compound; symmetry; theory; formation energy per atom [eV per atom]
CsY₂F₇ (cesium yttrium fluoride); #65; GGA-PBEsol; -3.92
Rb₂Ag₂HfSe₄ (rubidium silver hafnium selenide); #21; r²SCAN; -1.14